{"formula": "Y0.6Nb0.4O1.16N0.5 on top of gallium nitride", "xc": "r²SCAN with hybrid band edges", "remark": "a learned potential made the glass", "hole barrier height [eV]": 0.026}
{"formula": "crystalline Mo3NbC4 on amorphous HfO2 with 2 O/nm² between them", "xc": "r²SCAN with HSE06 band edges", "remark": "a learned potential made the glass; doubtful", "Schottky barrier height for holes [eV]": 3.815}
{"formula": "largely disordered CdNi on amorphous ZrO2 with 4.5 O/nm² between them", "xc": "r²SCAN with HSE06 band edges", "remark": "a learned potential made the glass; doubtful", "Schottky barrier height for holes [eV]": 3.10}
{"formula": "amorphous DyGaO3 on GaN", "xc": "r²SCAN with hybrid band edges", "remark": "a learned potential made the glass; 4f levels left out", "hole barrier height [eV]": 1.196}